{"formula": "La2YIn3S6", "sg": "C2/m", "case": "+0.75% biaxial strain in the (010) plane", "xc": "DFT-PBEsol", "hole mass (harmonic mean over directions) [m_e]": 0.330, "energy relative to the unstrained cell [meV/atom]": 0.726, "mean in-plane stress, positive in tension [GPa]": 0.634}
{"formula": "trigonal CdGeO6Te", "sg": "P-31m", "case": "biaxially strained by -0.5% in the (0001) plane", "xc": "HSE06+D3(BJ)", "calculated band gap [eV]": 0.00}